Computed values

r²SCAN+rVV10 run on Sb 2-atom cluster on α-cristobalite SiO₂(101) with 4.9 F per square nanometre, unreacted with the surface (remark: this method missed its lab check) finished: energy of the heaped or upright form less the flat-lying form = 0.05 eV
RPBE run on 3-atom iridium nucleus on the clean TiN(100) surface, unreacted with the surface (remark: the same calculation in r2SCAN+rVV10 missed its lab check) finished: energy of the heaped or upright form less the flat-lying form = -0.60 eV
HSE06+D3(BJ)//r²SCAN+rVV10 run on 2-atom gold cluster supported on the bare (101̄0) surface of wurtzite ZnO, unreacted with the surface (remark: the same calculation in r2SCAN+rVV10 missed its lab check) finished: energy of the heaped or upright form less the flat-lying form = 0.73 eV
rev-vdW-DF2 run on 4-atom rhodium nucleus on the surface of monolayer MoSe₂, unreacted with the surface (remark: the same calculation in r2SCAN+rVV10 missed its lab check; the flat form isn't level) finished: energy of the heaped or upright form less the flat-lying form = -0.64 eV
r²SCAN+rVV10 run on 5-atom silver nucleus on the surface of monolayer WS₂, unreacted with the surface (remark: this method missed its lab check; the program warned about an electronic state; the flat form isn't level) finished: energy of the heaped or upright form less the flat-lying form = 0.07 eV
GGA-PBEsol run on Pt cluster with 2 atoms on a free-standing MoS₂ single layer containing V_S at one in 16 top S sites, unreacted with the surface (remark: the same calculation in r2SCAN+rVV10 missed its lab check; only one of the forms has an atom in the vacancy; a much lower form may have been missed; the flat form isn't level) finished: energy of the heaped or upright form less the flat-lying form = 3.28 eV
r²SCAN+rVV10 run on Au3 cluster on Cu(100), unreacted with the surface (remark: this method missed its lab check) finished: energy of the heaped or upright form less the flat-lying form = 1.28 eV
RPBE run on cluster of 3 Mg atoms on the clean (100) surface of distorted cubic TaN, unreacted with the surface (remark: the same calculation in r2SCAN+rVV10 missed its lab check; a soft, vacancy-free slab, unlike the real crystal) finished: energy of the heaped or upright form less the flat-lying form = 0.88 eV
GGA-PBEsol run on a 5-atom In cluster on Al(111), unreacted with the surface (remark: the same calculation in r2SCAN+rVV10 missed its lab check) finished: energy of the heaped or upright form less the flat-lying form = 0.43 eV
r²SCAN+rVV10 run on Cu_6 on ML 1T-HfS₂, unreacted with the surface (remark: this method missed its lab check; the flat form isn't level) finished: energy of the heaped or upright form less the flat-lying form = -0.27 eV
GGA-PBEsol run on Mg_3/Gr, unreacted with the surface (remark: the same calculation in r2SCAN+rVV10 missed its lab check; the heaped form may be barely stable, or a saddle) finished: energy of the heaped or upright form less the flat-lying form = 0.03 eV
rev-vdW-DF2 run on cluster of 4 Au atoms on Si(111) with each top Si atom bonded to one CH₃, unreacted with the surface (remark: the same calculation in r2SCAN+rVV10 missed its lab check; may include a change of the surface itself; the flat form may be barely stable, or a saddle) finished: energy of the heaped or upright form less the flat-lying form = -0.33 eV